DFT results

When the (10-10) face of ruthenium with one bromine atom incorporated substitutionally in its first atomic layer (Br moves off-site on relaxation) is calculated with rev-vdW-DF2 (remark: this method missed its lab check on pure metals; metastable, as the impurity lies lower away from the site), the substitution energy (Br taken from gaseous HBr minus ½ H2, Ru returned to solid Ru) is -0.88 eV and the segregation energy (from the like site 4.6 Å deep, negative if this site is favored) is -5.13 eV.